Q: What does r2SCAN+rVV10 give for ZnCo3Dy3 in Cmcm, no. 63?
A: The density is 9.38 g/cm³, the energy above competing phases is 25 meV/atom and the states at Fermi level is 0.53 per eV per atom.

Task: estimate the py-sc-fermi, on r2SCAN+rVV10's energies with HSE06's band edges result for spinel In2CdO4 in Fd-3m, no. 227 (remark: for the dopant alone).
Answer: log10 of the free electrons per cm³ at 300 K 19.1 and Fermi level at 300 K, below the conduction-band bottom -0.10 eV

Task: estimate the r²SCAN result for RhNiTe4 in C2/m, no. 12.
Answer: bulk modulus 44 GPa

Q: What does the study of a defect in HSE06 (with r2SCAN's lattice and size correction) give for a Ta_Zr center in Ti3ZrCa4Ge4O20 in P-1, no. 2?
A: The defect's donor level by HSE06, below the conduction-band bottom is 0.65 eV and the defect's deepest level by HSE06, from the nearer band edge is 0.65 eV.

Task: estimate the r²SCAN result for Ca3Pd2AsP2 in Cmcm.
Answer: density 4.72 g/cm³, energy above competing phases 9 meV/atom, cohesive energy 4.17 eV/atom and states at Fermi level 0.32 per eV per atom

Q: What does r²SCAN give for NiMn3Zr2 in R-3m, no. 166?
A: The bulk modulus is 109 GPa.

Q: What does r2SCAN, against HSE06's band edges give for a N_i center in Be2Si2AsP3 in C2, no. 5?
A: The defect's donor level, below the conduction-band bottom is 1.16 eV, the defect's acceptor level, above the valence-band top is 1.37 eV and the defect's deepest level, from the nearer band edge is 0.52 eV.

Task: estimate the r2SCAN+rVV10 result for Mg4Se3S in Pmm2, no. 25.
Answer: net magnetic moment 0.0 μB/atom

Task: estimate the r²SCAN result for the MnMo2B2 (211) surface in P4/mbm, no. 127.
Answer: surface energy 3.1 J/m2

Task: estimate the r²SCAN result for the (1-10) surface of Ni5(PO4)4 in P-1.
Answer: surface energy 0.7 J/m2

Q: What does r2SCAN+rVV10 give for Ga3Te2S2 in C2/m, no. 12?
A: The net magnetic moment is 0.0 μB/atom.

Q: What does r²SCAN give for the Zn3Ta (310) surface in Pm-3m, no. 221?
A: The surface energy is 2.2 J/m2.